{"formula": "zinc-blende Ge0.5Si0.5", "case": "Mg(i), with the pure elements as reservoirs", "xc": "rev-vdW-DF2 with HSE06 band edges", "remark": "a lower state may be missing; not checked against measurements", "formation energy with Fermi level in mid gap [eV]": 2.12, "most stable charge with Fermi level in mid gap [e]": 2}
{"formula": "zinc-blende SiC", "case": "Sn(Si), with the pure elements as reservoirs", "xc": "rev-vdW-DF2 with HSE06 band edges", "remark": "not checked against measurements", "formation energy with Fermi level in mid gap [eV]": 3.04, "most stable charge with Fermi level in mid gap [e]": 0.00}
{"formula": "In-Zn-O in the amorphous phase (In:Zn at. ratio 1:5)", "case": "Zn atom (bonded to 4 O; 3.71 Å from the defect) at an O vacancy (charge 0; the missing O was bonded to 4 Zn; nearest metals Zn at 1.7 Å, Zn at 1.9 Å, Zn at 2.1 Å, Zn at 2.8 Å and Zn at 2.9 Å)", "xc": "LAK on r2SCAN geometries", "remark": "such values missed their lab check; a learned potential made the glass; it may ionize in a larger cell; the sign means little, as η is near 1", "quadrupole coupling C_Q of ⁶⁷Zn [MHz]": -10.9}
{"formula": "gaseous SiH3(hfac)⁻", "case": "doublet, anion of: (hexafluoroacetylacetonato)silane", "xc": "ωB97X-D3(BJ)", "Hirshfeld spin population on the hexafluoroacetylacetonato ligand": 0.97}